Relaxed structures from a DFT study of an adlayer of C2H5 on Al-terminated D023-ZrAl3(110)

They can include metastable forms and reference structures, such as a clean host or a free molecule. Learned potentials proposed many of the starting structures, and made any amorphous part.

A slab (Al66C30H75Zr18), relaxed in rev-vdW-DF2 with the first 48 atoms held:
189
Lattice="12.1265 0 0 -0.2084 12.1247 0 0 0 27.5" pbc="T T F"
Al 6.063 0 6
Al 0.993 1.01 6
Al 8.05 2.021 6
Al 2.979 3.031 6
Al 10.036 4.042 6
Al 4.966 5.052 6
Al -0.104 6.062 6
Al 6.952 7.073 6
Al 1.882 8.083 6
Al 8.938 9.094 6
Al 3.869 10.104 6
Al 10.925 11.114 6
Al 3.529 0.505 7.417
Zr 10.662 1.439 7.417
Zr 5.437 2.602 7.417
Al 0.444 3.537 7.417
Al 7.502 4.546 7.417
Zr 2.508 5.481 7.417
Zr 9.41 6.644 7.417
Al 4.416 7.579 7.417
Al 11.474 8.588 7.417
Zr 6.481 9.523 7.417
Zr 1.256 10.685 7.417
Al 8.389 11.62 7.417
Al 6.063 0 8.834
Al 0.993 1.01 8.834
Al 8.05 2.021 8.834
Al 2.979 3.031 8.834
Al 10.036 4.042 8.834
Al 4.966 5.052 8.834
Al -0.104 6.062 8.834
Al 6.952 7.073 8.834
Al 1.882 8.083 8.834
Al 8.938 9.094 8.834
Al 3.869 10.104 8.834
Al 10.925 11.114 8.834
Zr 3.451 0.581 10.25
Al 10.584 1.516 10.25
Al 5.515 2.525 10.25
Zr 0.522 3.46 10.25
Zr 7.423 4.623 10.25
Al 2.43 5.558 10.25
Al 9.488 6.567 10.25
Zr 4.495 7.502 10.25
Zr 11.396 8.665 10.25
Al 6.403 9.599 10.25
Al 1.334 10.608 10.25
Zr 8.467 11.543 10.25
Al 8.039 1.976 11.626
Al 10.143 4.09 11.608
Al 3.855 10.067 11.605
Al 5.808 12.111 11.626
Al 3.012 2.991 11.682
Al 5.004 5.027 11.672
Al -0.086 6.066 11.671
Al 6.934 7.059 11.673
Al 8.895 9.169 11.713
Al 10.926 11.174 11.726
Al 1.003 1.054 11.791
Al 1.918 8.093 11.774
Zr 10.619 1.541 13.043
Zr 5.526 2.602 13.001
Al 7.89 4.418 13.036
Zr 2.582 5.382 13.03
Zr 9.404 6.731 12.975
Zr 6.398 9.45 13.057
Zr 1.255 10.71 13.099
Al 3.592 0.55 13.169
Al 4.506 7.377 13.176
Al 8.295 11.627 13.237
Al 0.568 3.388 13.339
Al 11.296 8.868 13.264
H 0.676 6.007 14.146
Al 3.76 10.063 14.273
Al 6.034 0.017 14.43
H 5.928 4.163 14.388
Al 10.223 4.255 14.569
Al 7.07 6.76 14.569
Al 10.586 11.366 14.645
Al 8.074 1.993 14.705
Al 3.069 3.036 14.707
Al 8.785 9.054 14.719
C 6.686 3.608 15.037
H 2.129 6.688 14.967
C 1.006 6.532 15.085
Al 1.325 8.61 15.139
Al 10.973 7 15.247
H 7.373 4.444 15.255
Al 4.048 5.586 15.375
H 5.65 8.806 15.417
Al 0.187 1.348 15.539
H 1.562 11.32 15.481
H 2.67 0.672 15.681
H 4.115 8.081 15.7
C 4.627 9.053 15.802
C 1.749 0.182 16.024
H 4.529 0.976 16.096
H 6.97 10.057 16.12
H 5.328 2.441 16.236
H 8.769 5.211 16.239
C 5.156 0.091 16.276
H 9.456 0.818 16.318
C 5.976 3.307 16.334
H 1.371 4.763 16.308
C 0.767 5.672 16.318
H 4.211 11.402 16.257
H 11.851 5.305 16.368
C 8.009 9.872 16.441
H 8.475 10.86 16.351
H 7.801 0.328 16.464
H 8.847 3.486 16.525
C 9.461 4.396 16.499
H -0.107 10.788 16.479
C 10.93 10.79 16.546
C 8.454 1.204 16.559
H 5.341 4.16 16.646
C 6.914 6.753 16.607
H 7.908 7.233 16.607
H 10.671 9.728 16.561
H 1.817 2.672 16.826
C 2.863 3.003 16.753
H 11.878 3.444 16.772
H 6.237 7.596 16.772
H 2.791 4.083 16.925
H 9.745 8.334 16.873
H 2.942 6.949 17.023
H 1.985 9.953 17.018
H 10.666 2.285 17.086
C 11.752 2.418 17.139
H 9.604 6.66 17.105
C 10.363 7.451 17.08
C 1.492 8.98 17.102
H 6.677 3.141 17.153
H 0.945 6.234 17.24
C 3.759 6.241 17.242
H 0.427 9.239 17.197
C 4.743 9.437 17.27
H 4.621 6.891 17.394
H 5.614 10.06 17.442
C 1.666 12.076 17.535
H 3.871 9.982 17.644
C 5.77 0.179 17.671
H 7.493 4.968 17.762
C 6.877 5.864 17.85
H 2.632 11.627 17.82
H 6.455 11.684 17.795
H 6.064 1.202 17.911
H 3.791 1.383 17.915
C 9.981 4.611 17.93
H 4.871 8.557 17.919
C 8.027 9.472 17.922
C 10.535 11.425 17.873
H 11.11 0.323 17.957
C 8.455 1.648 18.034
C 3.611 2.451 17.968
H 11.026 4.928 18.012
H 0.881 11.439 17.953
H 9.455 11.463 18.029
H 1.807 0.903 18.059
H 4.577 2.936 18.137
H 5.87 5.542 18.117
H 7.492 8.54 18.13
H 7.839 2.527 18.276
H 9.04 9.362 18.321
H 9.467 1.884 18.378
H 9.893 3.696 18.517
H 9.388 5.363 18.467
C 10.918 7.597 18.495
C 1.887 8.417 18.474
H 7.548 10.252 18.54
H 4.848 11.985 18.45
C 0.071 2.396 18.612
H 2.467 5.084 18.613
C 3.457 5.562 18.583
H 2.968 8.352 18.618
H 11.418 8.561 18.649
H 8.101 0.838 18.689
H 1.075 2.823 18.74
H 7.261 6.433 18.718
H 1.476 7.425 18.69
H 10.961 10.855 18.721
H 11.63 6.808 18.767
H 3.026 2.628 18.887
H 4.19 4.793 18.853
H 0.089 1.396 19.065
H 11.532 3.006 19.244
H 10.098 7.544 19.233
H 1.503 9.087 19.266
H 3.473 6.311 19.392

A slab (Al66C30H75Zr18), relaxed in rev-vdW-DF2 with the first 48 atoms held:
189
Lattice="12.1265 0 0 -0.2084 12.1247 0 0 0 27.5" pbc="T T F"
Al 6.063 0 6
Al 0.993 1.01 6
Al 8.05 2.021 6
Al 2.979 3.031 6
Al 10.036 4.042 6
Al 4.966 5.052 6
Al -0.104 6.062 6
Al 6.952 7.073 6
Al 1.882 8.083 6
Al 8.938 9.094 6
Al 3.869 10.104 6
Al 10.925 11.114 6
Al 3.529 0.505 7.417
Zr 10.662 1.439 7.417
Zr 5.437 2.602 7.417
Al 0.444 3.537 7.417
Al 7.502 4.546 7.417
Zr 2.508 5.481 7.417
Zr 9.41 6.644 7.417
Al 4.416 7.579 7.417
Al 11.474 8.588 7.417
Zr 6.481 9.523 7.417
Zr 1.256 10.685 7.417
Al 8.389 11.62 7.417
Al 6.063 0 8.834
Al 0.993 1.01 8.834
Al 8.05 2.021 8.834
Al 2.979 3.031 8.834
Al 10.036 4.042 8.834
Al 4.966 5.052 8.834
Al -0.104 6.062 8.834
Al 6.952 7.073 8.834
Al 1.882 8.083 8.834
Al 8.938 9.094 8.834
Al 3.869 10.104 8.834
Al 10.925 11.114 8.834
Zr 3.451 0.581 10.25
Al 10.584 1.516 10.25
Al 5.515 2.525 10.25
Zr 0.522 3.46 10.25
Zr 7.423 4.623 10.25
Al 2.43 5.558 10.25
Al 9.488 6.567 10.25
Zr 4.495 7.502 10.25
Zr 11.396 8.665 10.25
Al 6.403 9.599 10.25
Al 1.334 10.608 10.25
Zr 8.467 11.543 10.25
Al 8.058 2.021 11.474
Al 6.081 0.014 11.64
Al -0.101 6.043 11.632
Al 1.946 8.084 11.62
Al 0.96 1.005 11.717
Al 2.969 2.992 11.728
Al 10.036 4.07 11.667
Al 6.971 7.066 11.742
Al 8.913 9.1 11.671
Al 3.889 10.12 11.656
Al 5.002 5.055 11.754
Al 10.924 11.082 11.805
Zr 5.44 2.588 13.037
Zr 2.554 5.462 12.985
Zr 6.476 9.535 13.023
Zr 1.333 10.676 13.025
Zr 10.629 1.428 13.106
Al 7.56 4.577 13.116
Zr 9.477 6.73 13.121
Al 11.691 8.397 13.086
Al 0.476 3.512 13.228
Al 3.548 0.476 13.282
Al 4.467 7.526 13.281
Al 8.458 11.538 13.318
Al 8.038 2.001 14.045
Al 6.024 0.011 14.442
H 9.345 9.367 14.425
Al 9.952 3.985 14.469
Al 0.104 5.927 14.46
Al 1.955 8.049 14.509
Al 3.934 9.964 14.484
C 10.136 8.621 14.568
Al 2.925 3.209 14.685
Al 6.887 7.287 14.736
H 0.528 11.923 14.704
H 1.804 1.191 14.784
C 1.825 0.079 14.856
H 10.999 9.194 14.948
H 9.698 6.504 15.224
H 6.41 4.563 15.266
Al 12.092 1.924 15.448
H 5.228 3.26 15.421
Al 4.063 5.555 15.45
C 9.748 7.589 15.586
Al 6.93 9.828 15.739
H 0.444 9.523 15.771
Al 10.07 0.206 15.938
C 5.542 4.247 15.87
H 4.642 1.212 16.04
H 8.094 3.648 16.03
H 8.523 5.294 16.08
H 0.091 7.847 16.05
H 8.791 7.802 16.071
H 6.286 1.702 16.183
C 8.963 4.297 16.234
C 0.885 8.598 16.179
C 2.112 11.771 16.21
C 5.641 0.822 16.29
H 11.351 4.551 16.323
H 0.961 4.716 16.316
H 5.015 8.874 16.293
H 2.094 10.683 16.297
C 0.033 5.295 16.396
H 10.497 7.469 16.384
H 5.19 10.677 16.445
H 3.144 12.091 16.371
C 4.488 9.821 16.487
H 8.502 2.077 16.673
C 2.707 3.167 16.728
H 10.668 9.969 16.675
H -0.177 11.137 16.742
H 7.769 0.521 16.758
C 6.659 7.124 16.811
H 3.575 7.58 16.824
H 1.628 3.119 16.902
H 2.912 4.24 16.918
H 2.287 6.442 16.889
H 5.865 6.369 16.869
H 1.706 0.066 17.021
C 3.373 6.523 17.044
C 10.898 10.985 17.02
C 8.663 1.068 17.071
H 6.118 8.024 17.138
C 5.984 4.025 17.319
H 8.733 9.325 17.336
H 10.892 1.571 17.541
C 11.897 2.019 17.451
H 6.463 3.048 17.487
H 11.688 3.098 17.498
C 7.866 9.985 17.498
H 8.327 10.976 17.508
H 6.722 4.77 17.606
C 5.678 0.357 17.746
H 4.463 2.32 17.692
C 9.361 4.125 17.695
C 1.04 8.807 17.685
C 3.395 2.388 17.839
C -0.022 5.873 17.809
H 8.259 5.95 17.753
H 3.01 1.373 17.941
H 9.93 3.22 17.878
C 7.663 6.835 17.931
H 1.363 9.823 17.929
C 3.963 9.786 17.922
H 6.199 11.692 17.926
H 5.157 4.114 18.028
H 11.261 6.56 17.984
H 9.959 4.963 18.062
H 0.889 6.412 18.072
H 8.374 7.65 18.099
H 3.212 10.561 18.12
H 4.497 12.112 18.08
H 1.745 8.119 18.156
H 0.069 8.665 18.182
H 3.513 8.825 18.169
H 8.476 4.057 18.349
H 5.939 1.181 18.427
C 3.696 6.226 18.513
C 8.663 1.141 18.61
H 12.007 5.059 18.552
H 4.777 9.952 18.637
C 10.79 11.012 18.557
C 0.516 1.677 18.747
H 4.767 6.336 18.741
H 0.981 0.681 18.761
H 3.243 2.886 18.815
H 3.407 5.203 18.8
H 7.134 6.681 18.888
H 6.578 8.887 18.946
C 7.296 9.715 18.904
H 9.95 10.401 18.911
H 9.592 1.555 19.027
H 7.85 1.788 18.981
H 1.291 2.415 18.969
H 11.697 10.608 19.033
H 10.644 12.013 18.971
H 8.525 0.155 19.071
H 3.157 6.901 19.204
H 6.792 10.597 19.32
H 11.935 1.704 19.593
H 8.107 9.462 19.608

A slab (Al66C30H75Zr18), relaxed in rev-vdW-DF2 with the first 48 atoms held:
189
Lattice="12.1265 0 0 -0.2084 12.1247 0 0 0 27.5" pbc="T T F"
Al 6.063 0 6
Al 0.993 1.01 6
Al 8.05 2.021 6
Al 2.979 3.031 6
Al 10.036 4.042 6
Al 4.966 5.052 6
Al -0.104 6.062 6
Al 6.952 7.073 6
Al 1.882 8.083 6
Al 8.938 9.094 6
Al 3.869 10.104 6
Al 10.925 11.114 6
Al 3.529 0.505 7.417
Zr 10.662 1.439 7.417
Zr 5.437 2.602 7.417
Al 0.444 3.537 7.417
Al 7.502 4.546 7.417
Zr 2.508 5.481 7.417
Zr 9.41 6.644 7.417
Al 4.416 7.579 7.417
Al 11.474 8.588 7.417
Zr 6.481 9.523 7.417
Zr 1.256 10.685 7.417
Al 8.389 11.62 7.417
Al 6.063 0 8.834
Al 0.993 1.01 8.834
Al 8.05 2.021 8.834
Al 2.979 3.031 8.834
Al 10.036 4.042 8.834
Al 4.966 5.052 8.834
Al -0.104 6.062 8.834
Al 6.952 7.073 8.834
Al 1.882 8.083 8.834
Al 8.938 9.094 8.834
Al 3.869 10.104 8.834
Al 10.925 11.114 8.834
Zr 3.451 0.581 10.25
Al 10.584 1.516 10.25
Al 5.515 2.525 10.25
Zr 0.522 3.46 10.25
Zr 7.423 4.623 10.25
Al 2.43 5.558 10.25
Al 9.488 6.567 10.25
Zr 4.495 7.502 10.25
Zr 11.396 8.665 10.25
Al 6.403 9.599 10.25
Al 1.334 10.608 10.25
Zr 8.467 11.543 10.25
Al 6.063 0.013 11.647
Al 8.043 2.013 11.569
Al 10.046 4.057 11.639
Al 8.922 9.073 11.65
Al 3.89 10.096 11.642
Al 0.969 1.038 11.696
Al 2.982 3.02 11.72
Al -0.062 6.061 11.73
Al 6.935 7.047 11.738
Al 1.9 8.07 11.658
Al 10.926 11.102 11.746
Al 4.99 5.065 11.772
Zr 10.629 1.473 12.971
Zr 9.445 6.617 13.014
Zr 6.515 9.52 13.043
Zr 1.312 10.73 12.994
Zr 5.412 2.619 13.059
Al 7.612 4.482 13.129
Zr 2.544 5.442 13.102
Al 0.426 3.502 13.191
Al 11.558 8.551 13.198
Al 8.375 11.643 13.184
Al 3.536 0.535 13.348
Al 4.551 7.46 13.387
Al 8.084 1.986 14.246
Al 9.034 9.066 14.347
Al 1.982 8.281 14.41
Al 4.024 10.058 14.422
Al 6.036 0.104 14.55
Al 9.961 4.066 14.601
Al 10.675 11.19 14.691
H 0.716 11.824 14.655
C 1.907 0.269 14.798
H 1.441 1.275 14.81
Al 2.726 3.124 14.757
Al 7.373 7.029 14.961
H 6.392 9.982 15.128
H 5.793 3.138 15.33
H 6.794 4.548 15.534
Al 4.289 5.353 15.523
H 1.324 5.649 15.499
Al 10.998 6.567 15.484
C 7.293 9.389 15.488
Al 11.189 1.715 15.619
H 0.207 4.33 15.732
H 0.16 8.956 15.829
C 5.846 4.118 15.89
C 0.398 5.364 16.064
H 4.992 8.581 16.097
H 6.793 8.633 16.104
C 8.034 1.912 16.217
C 1.03 8.395 16.198
H 2.518 10.982 16.199
H 7.767 11.356 16.201
C 2.221 12.037 16.16
H 8.488 4.628 16.297
H 0.676 7.368 16.322
H 3.285 8.624 16.308
C 4.166 9.273 16.317
H 3.294 0.519 16.409
H 5.008 1.171 16.438
H 7.068 1.475 16.418
H 9.503 0.309 16.464
H 4.204 2.708 16.466
C 7.971 10.323 16.495
H 0.099 10.555 16.54
C 5.561 0.227 16.572
H 7.957 2.937 16.555
C 9.525 4.472 16.632
H 9.056 10.198 16.565
H 4.587 11.579 16.556
C 3.169 2.947 16.731
H 10.554 8.664 16.73
C 11.331 11.17 16.674
H 11.979 0.045 16.819
H 9.86 5.516 16.758
H 9.125 7.664 16.777
H 1.682 0.077 16.945
H 3.174 4.047 16.897
H 2.689 6.615 16.949
C 9.093 1.186 16.986
H 1.05 2.338 16.979
H 6.03 6.11 17.016
C 6.977 6.645 16.956
C 10.204 7.653 16.993
H 7.737 5.884 17.158
C 3.706 6.301 17.218
H 4.288 7.223 17.159
H 9.919 1.856 17.264
C -0.003 2.268 17.269
H 11.79 3.308 17.306
C 5.951 3.794 17.402
H 7.581 10.163 17.507
H 5.821 2.731 17.612
C 0.655 5.367 17.573
C 1.373 8.883 17.605
H 1.743 9.912 17.633
H 6.922 4.081 17.818
C 4.321 9.773 17.752
H 1.413 4.634 17.876
H 0.987 6.343 17.945
C 6.122 0.267 18.008
H 8.743 0.805 17.962
H 5.192 4.321 17.983
H 5.34 10.105 17.957
H 3.651 10.604 18.013
C 10.715 10.826 18.038
C 2.973 2.371 18.147
C 9.46 4.009 18.106
H 11.864 5.134 18.127
C 6.985 7.609 18.146
H 2.13 8.252 18.086
H 6.127 8.287 18.145
H 10.254 9.838 18.083
H 6.654 1.196 18.243
H 2.727 1.304 18.18
H 7.894 8.217 18.222
H 0.478 8.857 18.242
H 8.893 3.091 18.277
H 6.601 11.575 18.252
H 9.955 11.548 18.356
C 10.384 7.403 18.496
H 4.099 8.962 18.467
H 10.444 3.881 18.573
H 5.286 0.2 18.726
C 11.996 1.682 18.678
H 3.902 2.502 18.726
H 2.184 2.898 18.695
H 8.938 4.784 18.695
C 3.727 5.889 18.701
H 0.451 0.757 18.804
H 9.949 6.443 18.801
H 11.435 7.384 18.805
H 11.502 10.838 18.812
H 3.333 4.884 18.905
H 10.96 1.452 18.966
H 4.745 5.931 19.117
H 6.92 7.027 19.084
H 9.885 8.171 19.113
H 3.119 6.589 19.305
H 0.249 2.395 19.43
